DFT results

[HSE06+D3] C3 In2 Te3 (space group P3m1), temperature: 300: lattice thermal conductivity along c at 300 K by the Boltzmann equation in HSE06 = 0.58 W/(m K)
[HSE06] Ba2 Bi2 Ca1 (space group Pnma), temperature: 300: lattice thermal conductivity along c at 300 K by the Boltzmann equation in HSE06 = 0.35 W/(m K)
[HSE06] ZnGeN2 (space group I-42d), temperature: 300: lattice thermal conductivity along c at 300 K by the Boltzmann equation in HSE06 = 70.62 W/(m K)
[HSE06] MgZnS2 (space group I-42d), temperature: 300: lattice thermal conductivity along c at 300 K by the Boltzmann equation in HSE06 = 15.49 W/(m K)
[HSE06] spinel ZnGa2O4, temperature: 300: lattice thermal conductivity along c at 300 K by the Boltzmann equation in HSE06 = 23.40 W/(m K); vs measured: thermal conductivity = 22.1 W/(m K) (spinel, single crystal, 298 K)
[HSE06] Mo1 O5 S1 (space group P4/n), temperature: 300: lattice thermal conductivity along c at 300 K by the Boltzmann equation in HSE06 = 3.27 W/(m K)
[HSE06] Cs2 Cu1 P1 (space group Cmcm), temperature: 300: lattice thermal conductivity along c at 300 K by the Boltzmann equation in HSE06 = 0.66 W/(m K)
[HSE06] α-BiB3O6 (space group C2), temperature: 300: lattice thermal conductivity along c at 300 K by the Boltzmann equation in HSE06 = 2.95 W/(m K)
[HSE06] Be1 Mg2 S3 (space group Imm2), temperature: 300: lattice thermal conductivity along c at 300 K by the Boltzmann equation in HSE06 = 20.17 W/(m K)
[HSE06] Al2 Mg1 O6 Si1 (space group R3), temperature: 300, grain: 20: lattice thermal conductivity along c at 300 K by the Boltzmann equation in HSE06 = 24.67 W/(m K)
[HSE06] Al2 As4 Si1 Zn1 (space group I-42m), temperature: 300: lattice thermal conductivity along c at 300 K by the Boltzmann equation in HSE06 = 30.13 W/(m K)
[HSE06] ThMgAsN (space group P4/nmm), temperature: 300: lattice thermal conductivity along c at 300 K by the Boltzmann equation in HSE06 = 2.62 W/(m K)
[HSE06] Ba1 La4 O13 Si3 (space group P-3), temperature: 300: lattice thermal conductivity along c at 300 K by the Boltzmann equation in HSE06 = 1.55 W/(m K)
[HSE06] Ge1 O4 Sn1 (space group P2_1/c), temperature: 300: lattice thermal conductivity along c at 300 K by the Boltzmann equation in HSE06 = 20.31 W/(m K)
[HSE06] vaterite-type YBO3 (space group C2/c), temperature: 300: lattice thermal conductivity along c at 300 K by the Boltzmann equation in HSE06 = 7.43 W/(m K)
[HSE06] Hf1 N5 Ta1 Zn3 (space group P2_1), temperature: 300: lattice thermal conductivity along c at 300 K by the Boltzmann equation in HSE06 = 14.48 W/(m K)
[HSE06] wurtzite BeS, temperature: 300, grain: 20: lattice thermal conductivity along c at 300 K by the Boltzmann equation in HSE06 = 128.73 W/(m K)
[HSE06] delafossite CuRhO2, temperature: 300: lattice thermal conductivity along c at 300 K by the Boltzmann equation in HSE06 = 99.42 W/(m K)
[HSE06] Cu3 O19 Ta7 (space group P-1), temperature: 300: lattice thermal conductivity along c at 300 K by the Boltzmann equation in HSE06 = 3.99 W/(m K)
[HSE06] Co3 Ho1 O6 (space group C2/m), temperature: 300: lattice thermal conductivity along c at 300 K by the Boltzmann equation in HSE06 = 16.59 W/(m K)
[HSE06] B1 Be2 Cu1 S4 (space group I-4), temperature: 300: lattice thermal conductivity along c at 300 K by the Boltzmann equation in HSE06 = 20.76 W/(m K)
[HSE06] Be2 Mg1 S3 (space group Cmc2_1), temperature: 300: lattice thermal conductivity along c at 300 K by the Boltzmann equation in HSE06 = 26.38 W/(m K)
[HSE06] B1 Li1 O2 (space group I-42d), temperature: 300: lattice thermal conductivity along c at 300 K by the Boltzmann equation in HSE06 = 38.33 W/(m K)
[HSE06] TlVTeO6 (space group Cc), temperature: 300: lattice thermal conductivity along c at 300 K by the Boltzmann equation in HSE06 = 1.83 W/(m K)
[HSE06] Al1 As1 Si1 (space group P3m1), temperature: 300: lattice thermal conductivity along c at 300 K by the Boltzmann equation in HSE06 = 49.73 W/(m K)
[HSE06] SrPbDyTaO6 (space group P21/c), temperature: 300: lattice thermal conductivity along c at 300 K by the Boltzmann equation in HSE06 = 1.46 W/(m K)
[HSE06] ZrSn2O6 (space group Cmmm), temperature: 300: lattice thermal conductivity along c at 300 K by the Boltzmann equation in HSE06 = 39.10 W/(m K)
[HSE06] Ca2 O4 Sn1 (space group P-62m), temperature: 300: lattice thermal conductivity along c at 300 K by the Boltzmann equation in HSE06 = 6.34 W/(m K)
[HSE06] Be1 Hg1 Se2 (space group I-42d), temperature: 300: lattice thermal conductivity along c at 300 K by the Boltzmann equation in HSE06 = 1.96 W/(m K)
[HSE06] Ca2Sn3O8 (space group R-3m), temperature: 300: lattice thermal conductivity along c at 300 K by the Boltzmann equation in HSE06 = 9.54 W/(m K)
[HSE06] Al1 Bi2 Cs3 (space group C2/m), temperature: 300: lattice thermal conductivity along c at 300 K by the Boltzmann equation in HSE06 = 0.15 W/(m K)
[HSE06] Be1 C1 P2 (space group I-42d), temperature: 300: lattice thermal conductivity along c at 300 K by the Boltzmann equation in HSE06 = 187.09 W/(m K)